At the LDA level, Zr$_2$ZnAl$_3$ (space group R-3m, #166) shows a density of electronic states g(E) within roughly 0.2 eV on either side of the Fermi level of 0.510 states/eV per atom.

According to r²SCAN+SOC, Y$_6$Hg$_2$AlIn$_3$ (space group I4mm, #107) has a density of electronic states g(E) within roughly 0.4 eV on either side of the Fermi level of 0.598 states/eV per atom.

At the r²SCAN level, V$_5$Au (space group Cmmm, #65) shows a density of 9.041 g cm⁻³, a mean nearest-neighbour (NN) spacing of 2.497 angstrom, a lattice constant a of 4.411 angstrom, a b lattice parameter of 12.26 angstrom, a cell length c of 3.067 angstrom and a ⟨d$_{NN}$⟩ (Au site, 14-fold coordination) of 2.829 angstrom.

At the optB88-vdW level, chalcopyrite CdGeP$_2$ (uniaxial strain ε = -1.5% along [001]) shows a frequency of the lowest Γ-point optical mode (negative values denote imaginary frequencies) of 59.53 cm^-1.

According to HISS, Sr$_2$CrSbO$_6$ (space group C2/m, #12) has a theoretical energy gap of 4.49 eV.

At the PBEsol level, AgCuIn2 (space group I4/mmm) (remark: without LO-TO splitting) shows a maximum zone-center phonon frequency (no LO-TO splitting) of 140 cm^-1.

According to r²SCAN+rVV10, Ba$_2$H$_2$O$_2$ClBr (space group P3m1, #156) has a theoretical energy gap of 4.98 eV.

According to PET-OMat-S (machine-learned potential), Cs2MgSnTe4 (space group I-42m) has an average volume per atom of 41.5 A^3/atom.

According to r²SCAN, In$_2$AsN (space group P4/mmm, #123) (external pressure of 4 GPa) has a relative change in volume ΔV/V$_0$ of -3.670 %.

At the PET-OMat-S (machine-learned potential) level, Mn4Fe2GeSi (space group P-4m2) (at 8 GPa) (remark: without LO-TO splitting) shows a maximum zone-center phonon frequency (no LO-TO splitting) of 377 cm^-1.

According to r²SCAN, Hg$_2$Pb$_2$AsP$_2$Sb (space group C2, #5) has a frequency of the lowest Γ-point optical mode (negative values denote imaginary frequencies) of 25.02 cm^-1.

At the PBEsol level, L12 Pt3Ag (space group Pm-3m) (+2% uniaxial strain along [110], other dimensions held) shows a density of electronic states g(E) within roughly 0.2 eV on either side of the Fermi level of 0.939 states/eV per atom, a mean magnitude of the group velocity on the Fermi surface of 4.159 10⁵ m/s, a ΔE vs. the undeformed cell of 6.113 meV per atom and a uniaxial stress (+ tensile, − compressive) of 6.137 GPa.

At the r²SCAN level, Sr$_3$Tl$_2$As$_4$ (space group C2/m, #12) (remark: doubtful: it includes the strain energy of another functional's geometry) shows an E$_{form}$ of -0.79 eV atom⁻¹.

According to PBEsol, LaHfSbO$_6$ (space group P312, #149) has a frequency of the lowest Γ-point optical mode (negative values denote imaginary frequencies) of 92.16 cm^-1, an average high-frequency dielectric constant of 4.186, an average lattice thermal conductivity at 300 K of 5.466 W/m·K, a phonon thermal conductivity perpendicular to the c-axis at 300 K of 5.998 W/m·K, a lattice thermal conductivity κ$_L$ along c at 300 K of 4.402 W/m·K and a mean κ$_{lat}$ of the monoisotopic crystal at T = 300 K of 5.477 W/m·K.

At the MS-B86bl level, LaZn2P2 (space group I4/mmm) (on the lattice of LaCu2P2) shows a theoretical energy gap of 0.00 eV.

At the r²SCAN level, HfPdAgGa (space group F-43m, #216) shows a density of electronic states g(E) within roughly 0.2 eV on either side of the Fermi level of 0.338 states/eV per atom and a mean magnitude of the group velocity on the Fermi surface of 5.777 10⁵ m/s.